Compound, Theory, Remark, BDE_298 [kJ/mol], "Free energy change ΔG for the reaction at 298 K, 1 bar [kJ/mol]", "Free energy change ΔG for the reaction at 500 K, 1 bar [kJ/mol]", "Free energy change ΔG for the reaction at 700 K, 1 bar [kJ/mol]"
gas-phase reaction Si(OH)(OtBu)3 → Si(OH)(OtBu)2 + OtBu, ωB97M-V//PBE0-D3(BJ), not checked against measurements, 536.2, 471, 425, 379